Calculations on alpha-tin(II) telluride with Slack's formula on r2SCAN+rVV10's elastic constants yield a lattice thermal conductivity at room temperature from the Slack model of 9.4 W/(m K). When SnTe (Fm-3m) is measured, the thermal conductivity is 9.1 W/(m K) (300 K).